- zircon-type HfSiO₄, complex of a N atom occupying an O lattice site and a P atom occupying a Si lattice site, charge 0, Cs symmetry, atom: the defect's N, with 1 P, 2 Hf and 2 O as neighbours: DFT (r2SCAN) largest eigenvalue of the on-site force-constant matrix (all other atoms held fixed) 58.9 eV/Å², on-site force constant along the intermediate principal axis (all other atoms fixed) 16.8 eV/Å², self-force constant along the softest principal axis with the rest of the lattice frozen 7.40 eV/Å²
- Si2N2O in Cmc21, N on O's site next to interstitial H, in its lowest form at each charge: DFT (r2SCAN) (remark: the pair may not be bound; not checked against measurements) (0/2−) level relative to the valence band maximum 4.78 eV, pressure coefficient of ε(0/-2) − EV 37 meV/GPa, pressure derivative of the (0/-2) level depth below the conduction-band minimum 29 meV/GPa
- α-cristobalite SiO2(101) with 4.9 single silanols per nm², C atom (in C2H6AlO; bonded to 3 H and Al) of the adsorbed product of the step O-AlMe2* + N2O → O-AlMe(OMe)* + N2 (earlier: AlMe3 monomer binds at O-H and loses Me as CH4), coverage 0.61 per nm²: r²SCAN+rVV10 (remark: the product may have lower forms) minimum bond distance r_min(C–H) 1.09 Å, longest C–H bond 1.10 Å, interatomic distance between bonded C and Al atoms 1.94 Å, height above the topmost non-hydrogen atom of the adsorbate-free surface 2.3 Å
- adsorbed AlI₃ on IrAl(110) (mixed Al/Ir termination, PF₃ precoverage 2.9 nm⁻²), lateral cell area: 1.02 nm²: rev-vdW-DF2 (remark: this method missed its lab check on clean surfaces; an adsorbed state may be short-lived) adsorption energy, with more negative values meaning stronger binding -2.73 eV
- surface step RhCl(CO)₂* + B* → Rh(CO)₂* + BCl* on the (100) face of rhodium: rev-vdW-DF2 dTS(Rh-Cl), breaking bond 2.37 Å, Cl-B bond length in the transition state (forming bond) 2.43 Å, imaginary frequency of the transition state (magnitude, rigid slab) 136 cm-1, net adsorbate charge at the transition state from Bader analysis -0.40 e, zero-point energy contribution to the forward activation barrier -0.04 eV
- gas-phase dipolar dissociation e⁻ + TiCl₄(thf) → TiCl₄⁻ + THF⁺ + e⁻, thf: tetrahydrofuran: PBE0-D3(BJ)//ωB97X-D3(BJ) (remark: not checked against measurements) thermochemical threshold at 0 K 6.78 eV
- amorphous Ga-Zn oxide (Ga:Zn = 1:5), Zn atom (bonded to 4 O at 1.93 to 2.05 Å), defect-free, quenched sample 4: HSE06 on r²SCAN geometries (remark: such values missed their lab check; a learned potential made the glass) C_Q(⁶⁷Zn) 16.4 MHz
- zinc-blende CdTe, complex of a F atom occupying a Te lattice site and a missing Cd atom, most stable geometry for each charge state: DFT (r2SCAN) (remark: not checked against measurements) relaxation volume in charge state +1 with the Fermi level at the valence band maximum -7.1 Å3, charge-state +1 relaxation volume, Fermi level pinned to the conduction band edge 5.6 Å3, lower bound over defect orientations of the formation energy change per unit tensile biaxial strain in the (001) plane, charge +1, Fermi level at VBM -26 meV/%, (dE_f/dε_∥)_max over orientations, (001) biaxial strain, tension positive, q = +1, EF = E_VBM 87 meV/%, minimum ∂E_form/∂ε over orientations, uniaxial tension along [110] with lateral relaxation, charge state +1, Fermi level at Ev -17 meV/%, maximum strain derivative of the defect formation energy over orientations, uniaxial tension along [110], charge state +1, Fermi level at the VBM 82 meV/%
- the reaction HCOOH* → HCO* + OH* on Ir(111) precovered with 1.9 (MeCp) per nm², 1.61 nm² cell: harmonic transition-state theory on r²SCAN+rVV10//rev-vdW-DF2 (remark: the same calculation in rev-vdW-DF2 missed its lab check on clean surfaces' barriers) log10 kf(200 °C) in s⁻¹ 9.3, log10 kf(300 °C) in s⁻¹ 9.7, log10 kf(400 °C) in s⁻¹ 10.0, log10 of the site-normalized backward rate constant in s⁻¹ at unit coverages, 300 °C 8.9
- monoclinic ZrO₂, complex of a Nb atom occupying a Zr lattice site and a Si atom occupying a Zr lattice site, most stable geometry for each charge state: hybrid DFT (HSE06) (remark: not checked against measurements) relaxation volume in charge state +1 with the Fermi level at the valence band maximum -5.5 Å3, charge-state +1 relaxation volume, Fermi level pinned to the conduction band edge -6.0 Å3, dΔE_f/dε for (001) in-plane biaxial strain (positive in tension), q = +1, εF = 0 at the VBM 168 meV/%, slope of defect formation energy vs. tensile strain, uniaxial stress along [100], charge +1, Fermi level at the valence band edge 30 meV/%
- (CH₃)₃CNH₂(ads) on Mo(110) with an initial acetylacetonate coverage of 2.3 per nm², 1.75 nm² cell, acac: acetylacetonate: optB88-vdW//rev-vdW-DF2 (remark: the same calculation in rev-vdW-DF2 missed its lab check on clean surfaces; the layer has a lower arrangement that the search missed; the clean surface's cell may differ in width) coverage-induced change in adsorption energy from the clean surface (positive if weaker) 0.40 eV
- hydroxylated (11̄02)-oriented α-Al₂O₃ slab with 4.1 singly coordinated and 4.1 bridging OH groups per nm², Al atom (in C2H6Al; bonded to 2 C, and to 2 O of the surface) of reacted AlMe3 (split into C2H6Al (on Al and O) and CH3 (on Al)), surface concentration Γ = 0.82 nm⁻²: r²SCAN ΔSCF on r²SCAN+rVV10 geometries (remark: its lab check passed, but had no case like this; its calibration, in a metal, may not carry over; other products may be lower) Al 2p3/2 core-level binding energy (CLBE, from the surface's pre-adsorption vacuum level, aligned to one measured peak) 79.08 eV
- GeSe₂ (amorphous), reaction Ge-Se + HF → Ge-F + H-Se of one molecule with one Ge-Se bond, reacted state of a reactive Ge–Se bond of 2.4 Å, one chosen for a low product, attacked Ge bound to 4 Se, leaving Se bound to 2 Ge, angle 79° to the bond: r²SCAN+rVV10 (remark: a learned potential made the glass) distance between the attacked Ge and the leaving Se 3.95 Å, separation between the Ge under attack and the incoming molecule's F 1.77 Å, distance between the attacking molecule's fluorine and the transferring hydrogen 4.31 Å, distance between the leaving-group selenium and the transferring hydrogen 1.48 Å
- RuAl in Pm3̄m, Os in solid solution, chemical potentials bounded by the elemental phases or spontaneous vacancy formation, competing compounds not considered: optB86b-vdW on r²SCAN geometries (remark: the same calculation in r2SCAN missed its lab check) equilibrium Ea for Ru-vacancy-assisted diffusion from the ground-state site, Ru-rich 4.16 eV, equilibrium activation energy for diffusion by the Ru vacancy mechanism, relative to its most stable site (Al-rich limit) 2.91 eV
- wurtzite AlN, complex of a Ga atom occupying an Al lattice site and a missing Al atom, charge -1, spin 1, about C1 symmetry, nucleus: Al with 4 N at 1.87 to 1.90 Å, 1.87 Å from the atom with the most spin: DD-PBE0 on HSE06 geometries quadrupole coupling constant CQ(²⁷Al) 3.82 MHz, N↑ − N↓ in the atom's Voronoi cell 0.000 electrons
- Pt₂Si in I4/mmm, decohesion between adjacent (001) planes, stepped cut, 5.58 × 5.58 Å cell: r²SCAN+rVV10 on r²SCAN geometries (remark: not checked against measurements) ideal work of separation to form two relaxed surfaces in the most favorable configuration found with r2SCAN 3.68 J/m^2